Simulation summary

1. a-InGaZnO4 at a low density of 4.75 g/cm³, Zn atom (bonded to 3 O at 1.83 to 2.06 Å), defect-free, quenched sample 6: r2SCAN (remark: such values missed their lab check; a learned potential made the glass; the sign means little, as η is near 1) C_Q(⁶⁷Zn) -42.7 MHz, electric field gradient asymmetry parameter 0.95
2. MoO2Cl2* + SiH3* -> MoO2Cl* + SiH3Cl* on Si-terminated Mo5Si3 (110): r2SCAN+rVV10//rev-vdW-DF2 (remark: the same calculation in rev-vdW-DF2 missed its lab check) barrier height from the separately adsorbed reactants 1.46 eV
3. reaction MoH2Cp2(g) + 4/3 (CH3)2NNH2(g) → Mo(s) + 2 cyclo[CH2CH2CH2CHCH](g) + 4/3 CH3NCH2(g) + 2/3 N2(g): rev-vdW-DF2 (remark: this method missed its lab check, putting depositions too far uphill) electronic energy of reaction -1.43 eV, free energy of reaction, ΔGr, at 200 °C and a partial pressure of 1 bar for each gas -2.82 eV, free energy of reaction, ΔGr, at 300 °C and a partial pressure of 1 bar for each gas -3.10 eV, free energy of reaction, ΔGr, at 400 °C and a partial pressure of 1 bar for each gas -3.39 eV
4. WCl6 adsorbed on amorphous Al2O3 with 7.2 OH per nm², coverage 0.90 per nm², intact: rev-vdW-DF2//r2SCAN+rVV10 (remark: not checked against measurements; one small patch, and a learned potential made the glass; the surface is metastable, as it has a lower form; a bond of the surface opens) adsorption energy E_ads (negative = exothermic) -0.69 eV
5. bare TiN(100), bis(ethylcyclopentadienyl)ruthenium adsorbed on a full inhibitor layer of trimethoxy(propyl)silane (bound by Si(nPr)(OMe)3 → SiC5H13O2* + CH3O*; 1.7 per nm²), 1.78 nm² cell: transition-state theory on r2SCAN+rVV10 (remark: not checked against measurements; its electronic state is in doubt; with estimated vibrations) Arrhenius Ea for molecular desorption at 250 °C 0.57 eV, log10(ν_des / s⁻¹) for desorption of the intact molecule at 250 °C 18.2, lg(k_des/s⁻¹), molecular desorption, T = 150 °C 11.4, lg(k_des/s⁻¹), molecular desorption, T = 250 °C 12.8
6. splitting of chemisorbed SiH2I2 into adsorbed SiH2I and an iodine adatom on Si-terminated MoSi2(112) with the tetragonal structure: harmonic transition-state theory on RPBE//rev-vdW-DF2 log10 of the reverse rate constant in s⁻¹ at 300 °C, per site at unit coverages -1.2, log10 of the reactive sticking coefficient at 300 °C -7.9
7. Si-I, Cu interstitial, net spin 0 μB at charge +1 and 1 μB at charge 0: DD-r2SCAN (remark: from an extrapolated curve; such barriers missed their lab check, and real ones can be far lower) classical e⁻ capture barrier (CCD curve crossing, q_initial = +1) 1.41 eV
8. gaseous WCl5(C2H4), name: pentachloro(ethylene)tungsten: ωB97X-D3(BJ) net Hirshfeld charge on the W atom 0.50 e, least positive Hirshfeld partial charge among the chlorine atoms -0.17 e, most positive stockholder (Hirshfeld) charge of any Cl atom -0.09 e, q_Hirshfeld(C2H4) 0.11 e, integrated spin density on the W atom (Hirshfeld partitioning) 0.73, minimum Hirshfeld spin population on any Cl atom 0.00